r²SCAN predicts that ordered Zr$_2$In$_{0.5}$Al$_{0.5}$ in C2/m, No. 12 has a Re(ε) at 633 nm of 1.9 and an imaginary part of the dielectric function at 633 nm of 20. r²SCAN predicts that Y$_2$AgGe in Amm2, No. 38 has a Re(ε) at 633 nm of 0.12 and an imaginary part of the dielectric function at 633 nm of 17.